First-principles data

Hg6STe5 (space group P3m1), neutral S-on-Hg antisite (site 1 of 6), 36-atom cell, from the pure elements
functional: PBEsol
ΔEf: 2.01 eV

RuCoNi2Si8 (space group P4/mmm), neutral Ni vacancy, 24-atom cell, from the pure elements
functional: MACE-MPA-0 (machine-learned potential)
ΔEf: 2.23 eV